DFT results

Crystal & Case & Method & Remark & Result \\
\hline
otherwise H-saturated Si(001)(2×1) & reaction Si3H8(g) → Si2H5* + SiH3* (dissociative adsorption) at neighbouring atoms of two dimers in one row (bare Si and bare Si), 2.36 nm² cell & r2SCAN+rVV10 & - & Si-Si distance at the transition state (a bond that the reaction forms, shorter of two) 2.89 Å; Si-Si distance at the transition state (a bond that the reaction forms, longer of two) 3.06 Å; R(Si-Si) in the transition-state geometry, bond broken 2.36 Å; lower limit of the transition-state imaginary frequency 163 cm⁻¹ \\
H-terminated Si₀.₅Ge₀.₅(001)-(2×1), pseudomorphically strained to Si (−2.0%) & reaction SiH4(g) + H* → SiH3* + H2(g) (exchange with a surface group; the molecule's Si atom gives one of its own H atoms to the leaving group, and takes the surface's) at a surface Si atom, 2.36 nm² cell & r2SCAN+rVV10 & one random arrangement of the alloy & TS distance between the two Si atoms that become bonded 3.64 Å; d(Si–H) at the TS (bond formed) 2.84 Å; TS distance between the two H atoms that become bonded 1.15 Å; length of the shortest of 3 scissile Si–H bonds in the TS geometry 1.50 Å; length of the longest of 3 scissile Si–H bonds in the TS geometry 1.65 Å; lower limit of the transition-state imaginary frequency 1056 cm⁻¹ \\